The etch step *NH + HCl(g) → Cl (on 2 Mo) + *NH-H (HCl splitting its H-Cl bond; once the site has reacted with 1 HCl) on clean β-Mo2N(001) surface (surface unit cell of 1.44 nm²) was studied in r2SCAN+rVV10 (remark: r2SCAN+rVV10's magnetism here may be an artefact; the surface is metastable, as it has a lower form), where its length of the N–H bond formed in the reaction, in the product geometry equals 1.02 Å.
Be on C's site in 4H-SiC (P63mc) (4H polytype, charge +1, spin 3/2, on the quasi-cubic site of C, about C3v symmetry, nucleus: Si with 3 C at 1.85 Å and 1 Be at 2.11 Å, 2.11 Å from the atom with the most spin) was studied in r2SCAN on HSE06 geometries (remark: this charge is never the stable one), where its net unpaired spin inside the atomic Voronoi polyhedron equals 0.219 electrons.
Within ωB97M-V/C-PCM//B3LYP-D4, the aqueous-phase hydrolysis of the Si-Ge linkage by water in the SiH2(GeH3)-GeH3 cluster representing SiGe (neat H₂O, associative path, 6 added explicit H₂O) (remark: this method missed its lab check) is found to have a Gibbs free energy of the reactant complex relative to the separated reactants at 25 °C of 39.5 kJ mol⁻¹, a relative Gibbs energy of intermediate 1 (adduct, 25 °C, separated reactants = 0) of 101.8 kJ mol⁻¹, a G(TS2) − G(separated reactants) for the Si–Ge bond-breaking step at 25 °C of 112.9 kJ mol⁻¹, a free energy of intermediate 2, with the bond cleaved and a new group on the centre, relative to the isolated reactants at 25 °C of 106.6 kJ mol⁻¹ and a G(product complex) − G(separated reactants) at 25 °C of -25.5 kJ mol⁻¹.
Within rev-vdW-DF2, an adatom of Mg on free-standing monolayer 2H-MoSe2 (remark: not checked against measurements) is found to have a formation enthalpy of the neutral defect relative to hcp Mg of 1.01 eV.
Within RPBE//rev-vdW-DF2, the reaction Al(CH3)ClI* → AlClI* + CH3* on Al-terminated D023-ZrAl3(110) is found to have a forward activation barrier from the adsorbed reactant of 0.28 eV and an E_TS − E(gas-phase reactant) of -0.85 eV.
Within DFT (PBEsol), the band of the symmetric Mo-F stretch of F bonded to Mo (one mode per cell) at the reacting site after the step O-MoF5* + H2O → O-MoF4(OH)* + HF (earlier: MoF6 binds at O-H and loses F as HF) on hydroxyl-terminated α-Al2O3(0001) (15.3 μ-OH/nm²) (1.4 nm² supercell) (remark: such values missed their lab check in r2SCAN+rVV10; the product may have lower forms; less sure, as it couples to atoms that were held) is found to have a harmonic frequency ω of 628 1/cm.
Antimony on the arsenic site at the undissociated screw dislocation in GaAs (F-43m) (Burgers vector 1/2⟨110⟩, line along ⟨110⟩, core structure: glide set, reconstructed with a double period, one defect per 16.0 Å of line) was studied in HSE06 on r2SCAN geometries (remark: the same calculation in r2SCAN missed its lab check in Si), where its defect–dislocation binding energy for q = 0, positive for attraction equals 0.35 eV.
Rh(EtCp)(cod) adsorbed on Rh(211) precovered with 7.9 O per nm² (1.78 nm² cell, cod: 1,5-cyclooctadiene) was studied in rev-vdW-DF2 (remark: this method missed its lab check on clean surfaces; an adsorbate's ring lies on the surface, and has nearly left its metal; an adsorbed state may be short-lived; the clean surface was searched harder than the layer; it binds differently on the clean surface), where its ΔE_ads relative to the clean surface (positive = weaker adsorption) equals 1.69 eV.
Within r2SCAN ΔSCF on r2SCAN+rVV10 geometries, a surface Hf atom (bonded to 3 O and 3 F, and to O of the adsorbate; 2.7 Å below the adsorbate-free surface's top heavy atom) beside intact adsorbed EtOH on amorphous HfO2 with 6.7 F per nm² (coverage 0.84 per nm²) (remark: its lab check passed, but had no case like this; one small patch, and a learned potential made the glass; the surface is metastable, as it has a lower form; a bond of the surface opens; less sure for a transition metal in a compound) is found to have a Hf 4f7/2 CLS relative to the substrate component of 0.68 eV, an initial-state contribution to the Hf 4f7/2 core-level shift relative to the substrate peak of 0.46 eV and a Hf 4f7/2 final-state shift vs. the substrate line of 0.22 eV.
Within RPBE//rev-vdW-DF2, H transfer to the surface (W(CH3)6* → W(CH2)(CH3)5* + H*) on the Si-terminated (112) slab of tetragonal WSi2 with a preadsorbed W layer of 18.5 atoms nm⁻² (1.24 nm² surface supercell) (remark: the layer is metastable; only an estimate, as no saddle converged; the clean surface's value is doubtful; further bonds break past the saddle; it binds differently on the clean surface) is found to have a transition-state energy relative to that on the clean surface, both referenced to the gas phase of -3.87 eV.
Within HSE06 hybrid DFT, a defect pair of Ti-site Al and O-site N in anatase TiO2 (charge +1, spin 1/2, about Cs symmetry, nucleus: O with 3 Ti at 1.92 to 1.99 Å, 3.68 Å from the atom with the most spin, mean of 2 alike) is found to have a smallest-magnitude principal value of the ¹⁷O hyperfine tensor of -1.03 MHz, a ¹⁷O A-tensor eigenvalue of intermediate magnitude of -1.06 MHz, an oxygen-17 hyperfine interaction tensor eigenvalue farthest from zero of -4.24 MHz and a core spin-polarisation contribution to A_iso(¹⁷O) of 0.69 MHz.
Within r2SCAN+rVV10, the band of the rock of CH3 bonded to Si (mixed with the antisymmetric Si-C stretch of CH3 bonded to Si; the 3rd highest in wavenumber of 3 such; one mode per cell) at the reacting site after the step O-H* + SiMe3(OMe) → O-SiMe2(OMe)* + CH4 on OH-terminated α-cristobalite SiO2(101) with 4.9 single Si-OH groups per nm² (1.6 nm² supercell) (remark: such values missed their lab check in r2SCAN+rVV10; the product may have lower forms; less sure, as it couples to atoms that were held) is found to have a harmonic frequency ω of 692 1/cm and a harmonic frequency with H replaced by D of 551 1/cm.